Simulation summary

CdZn5S5Se (space group Cm) by ωB97X → calculated widest gap near the Fermi level 7.111 eV, calculated gap between filled and empty levels 7.111 eV
(11-20) Br6 Ge1 Rb1 Sb1 surface (space group P312, trigonal), 10.8 Å thick film by rev-vdW-DF2 → calculated band gap 2.20 eV
K1 Rb1 Se5 (space group Cm, monoclinic) by PET-OMat-S (machine-learned potential) → bulk modulus 13 GPa
B2 Cd2 O5 (space group P-1, triclinic), Zn-for-B substitution (site 1 of 2), 1/8 substitution by r2SCAN → net spin moment of the cell 1 μB, largest spin moment on one atom 0.189 μB
ordered InP0.5Sb0.5 (space group C2, monoclinic) by PBEsol → lowest optical phonon at the zone centre (negative if imaginary) 44.09 cm⁻¹
Hf4Zr3Ti (space group Pmn21), Na substituting for Zr (site 1 of 2), 1 in 12 by r2SCAN-L (remark: doubtful: it includes the strain energy of another functional's geometry) → substitution energy 1.87 eV
La2 Mg1 Pd2 (space group P4/mbm, tetragonal) by r2SCAN → lattice constant a 7.896 Å, lattice constant c 4.023 Å [measured: a = 7.821, c = 4.075 Å (Mo2FeB2 type)]
L12 TiCo3 (space group Pm-3m, cubic), Mn-for-Ti substitution, 1/8 substitution by PET-OMat-S (machine-learned potential) → substitution energy 1.17 eV
Al1 Cr2 Fe1 (space group F-43m, cubic) by PBEsol (remark: doubtful) → density of states within about 0.4 eV of the Fermi level 0.908 states/eV per atom, spin polarisation near the Fermi level -50.49 %, largest spin moment on one atom 1.099 μB
(100) Ge1 In2 S1 Te2 surface (space group I4mm, tetragonal), 8.4 Å thick film by vdW-DF2 → electron affinity 4.56 eV
(110) Cs2 Ge2 Hg3 S8 surface (space group P-1, triclinic), 8.0 Å thick film by LDA → calculated band gap 1.78 eV
Al1 N3 Sc2 (space group C2/m, monoclinic) by PBEsol → formation energy -1.75 eV per atom